Calculated properties

formula	space group	functional	remark	formation enthalpy [eV atom⁻¹]
hexagonal Hf2NSe	P6_3/mmc, no. 194	r2SCAN meta-GGA	-	-1.46
hexagonal Ir2B	P6_3/mmc, no. 194	SevenNet-0 (machine-learned potential)	doubtful: it relaxed to a cell whose proportions differ from the given one's by over 8%	-0.19
monoclinic WMo2S4Te2	Cm, no. 8	optB88-vdW	doubtful: it includes the strain energy of another functional's geometry	-0.78
rhombohedral InGaAsSb	R3m, no. 160	PET-OMat-S (machine-learned potential)	-	-0.12